silicon dangling bond with three oxygen back bonds near the interface between SiO2 and Si(001) (model 2), 2.6 Å into the amorphous SiO2 from interface 1, total charge 0, reaction: Si• + H2 → Si-H + H by HISS + transition-state theory with a kT/h prefactor (remark: one path at one site in one model; the reactants have a lower arrangement; the same calculation in HSE06 missed its lab check) -> log₁₀ of the forward reaction rate (s⁻¹) including zero-point energy at 125 °C 8.6, log₁₀ of the forward reaction rate (s⁻¹) including zero-point energy at 400 °C 10.6
Ga_i in amorphous In2O3, defect charge +3, EF at mid-gap, mean over cells (lowest-energy site in each) by HSE06 on r2SCAN geometries (remark: not checked against measurements; a learned potential made the glass) -> solution energy (atomic Ga reference) -7.96 eV
non-crystalline In–Ga–Zn oxide with [In]:[Ga]:[Zn] = 1:2:1, O atom (bonded to 1 In, 1 Ga and 1 Zn; 3.54 Å from the defect) at an O vacancy holding one H (charge -1; as H on metal; the missing O was bonded to 2 In and 1 Ga; nearest metals Ga at 1.6 Å, In at 1.9 Å, In at 2.3 Å, In at 3.2 Å and Zn at 3.3 Å) by r²SCAN (remark: not checked against measurements; a learned potential made the glass; metals trap two of the electrons, and in HSE06 such forms are almost never as stable as charge +1; without the cell's charged background, about 0.2 eV higher per unit of positive charge; with the core hole its sign may differ) -> initial-state O 1s core-level binding energy shift relative to the O average in the defect-free film -0.39 eV, O 1s binding energy shift without final-state effects, relative to the same atom in the absence of the defect -0.01 eV
aqueous [Ni(P2O7)(H2O)4]²⁻, octahedral, triplet, ligand bound by 2 phosphoryl O; ligand, in any protonation state: pyrophosphate by ωB97M-V/SMD//B3LYP-D4 with no outer waters -> q_IAO(Ni) 1.38 e, IAO charge on the P2O7 ligand -3.49 e, IAO charge per coordinated H2O (avg.) 0.03 e, net atomic charge of the most positive H from IAO population analysis 0.431 e, Ni spin population 1.77
a-Al2O3 functionalized with OH at 7.2 groups/nm², surface O atom (bonded to H, and to Si of the adsorbate; donating an H bond to O; 0.9 Å below the adsorbate-free surface's top heavy atom) beside reacted SiCl2 (turned into Cl2HOSi (with OH from the slab, on Al)), at a coverage of 0.90/nm² by r2SCAN+rVV10 (remark: one small patch, and a learned potential made the glass; the surface is metastable, as it has a lower form; other products may be lower) -> length of the O–H bond 0.97 Å, O–Si bond length to the adsorbate 1.66 Å, H···O hydrogen-bond length (as donor) 2.11 Å
N on Se's site in free-standing monolayer GaSe by HSE06 (remark: such sites, shapes and spins missed their lab check) -> total magnetic moment (spin only) in charge state +1 0.0 μB, dNN(N–Ga), q = +1 1.91 Å, net atomic charge of N from Bader analysis, charge state +1 -1.42 e, total magnetic moment (spin only) in charge state 0 1 μB, dNN(N–Ga), q = 0 1.94 Å, net atomic charge of N from Bader analysis, charge state 0 -1.34 e
aqueous GeH(GeH3)2-H + NH2O⁻ reaction (Ge–H scission in a cluster model of Ge), 3 extra explicit H2O, [etchant] = 1 M, direct route, no adduct by LC-ωPBE-D3(BJ)/SMD//B3LYP-D4 (remark: this method missed its lab check; the change with temperature is unreliable; ωB97M-V's barriers for Ge and SiGe are far above those from measured etch rates) -> log10 k (Eyring, per bond, k in s⁻¹, 80 °C, 1 M etchant) -8.1
amorphous InGaZnO4 of low density (5.53 g/cm³), O atom (bonded to 2 In and 1 Zn at 1.92 to 2.08 Å), defect-free, quenched sample 4 by r²SCAN (remark: such values missed their lab check; a learned potential made the glass) -> C_Q(¹⁷O) -4.60 MHz, ηQ 0.74
AlCp adsorbed on Al/Co-terminated CoAl(110) by detailed balance with unit sticking on r2SCAN+rVV10//rev-vdW-DF2 (remark: the same calculation in rev-vdW-DF2 missed its lab check on binding energies; the slab's lower magnetic state isn't used) -> log10 of the desorption rate constant in s⁻¹ at 200 °C -20.1, log10 of the desorption rate constant in s⁻¹ at 300 °C -13.8, log10 of the desorption rate constant in s⁻¹ at 400 °C -9.4
cerium-doped HfO2 in the polar Pca2_1 phase, Ce on 18.8% of cation sites, no applied stress, random alloy modelled by one Hf26Ce6O64 SQS, single-domain, axis convention: 1 the longest axis, 3 parallel to P on the fluorite-referenced branch by LDA (remark: not checked against measurements) -> d33 -2.9 pm/V, d31 -0.1 pm/V, d32 -1.6 pm/V, d15 0.0 pm/V, d24 8.8 pm/V, clamped-film piezoelectric coefficient d33,f along c -3.56 pm/V
tin-doped In2O3 (Ia-3) with [Sn_In] = 1.9×10²¹ cm⁻³ (6.25% of that sublattice), neutral dopant in a periodic supercell, site coordinated by 6 O, undoped r2SCAN lattice parameters, site symmetry -3, without SOC by TASK on r2SCAN geometries (remark: the same calculation in HSE06 missed its lab check; another form is close in energy, and other methods may prefer it) -> calculated ΔEg on doping (host-like band edges) -0.149 eV
tetragonal P42/nmc HfO2 with V substituting 12.5% of the cation sites and N substituting 6.25% of the anion sites, 0 GPa, Hf28V4O60N4 quasirandom supercell, single configuration by r2SCAN+rVV10 (remark: the tetragonal cell is distorted, and is tetragonal only on average) -> average effective coordination number of N 1.1, average bond length of N 1.696 Å
non-crystalline In–Ga–Zn oxide with [In]:[Ga]:[Zn] = 10:1:1, O atom (bonded to 3 In; 3.81 Å from the defect) at interstitial H (charge +1; as a hydroxyl; nearest metals In at 2.6 Å, In at 2.7 Å, In at 2.8 Å, Ga at 3.0 Å and In at 3.2 Å) by HSE06 on r2SCAN geometries (remark: such values missed their lab check; a learned potential made the glass) -> C_Q(¹⁷O) 5.41 MHz
regular Si-O bonding site near the all-amorphous interface of SiO2 on InGaZnO4, 0.1 Å into the amorphous InGaZnO4 from interface 2, total charge 0, reaction: Si-O + HF → Si-F + H-O by RPBE + transition-state theory with a kT/h prefactor (remark: one path at one site in one model; may include a change elsewhere in the stack; not checked against measurements) -> log₁₀ of the forward reaction rate (s⁻¹) including zero-point energy at 125 °C -2.8, log₁₀ of the forward reaction rate (s⁻¹) including zero-point energy at 400 °C 3.9, decadic logarithm of the ZPVE-corrected rate constant of the reverse reaction in s⁻¹ at 125 °C 0.2, decadic logarithm of the ZPVE-corrected rate constant of the reverse reaction in s⁻¹ at 400 °C 5.6
Ru (Fm-3m), Zr_Ru at the (111) intrinsic stacking fault, with respect to the same site in the bulk by RPBE on rescaled r2SCAN geometries (VASP) (remark: not checked against measurements) -> segregation energy in a hexagonally stacked layer 1.1 Å from the fault centre 0.451 eV, E_site at d = 3.2 Å from the fault center (cubic layer) 0.087 eV, E_site at d = 5.4 Å from the fault center (cubic layer) -0.080 eV
gas-phase dissociative electron attachment e⁻ + Rh(iPr-amd)(CO)2 → Rh(iPr-amd)(CO)⁻ + CO, iPr-amd: N,N'-diisopropylacetamidinato by B2GP-PLYP-D3(BJ)//ωB97X-D3(BJ) (remark: not checked against measurements) -> minimum energy thermochemically required for the reaction at 0 K 1.04 eV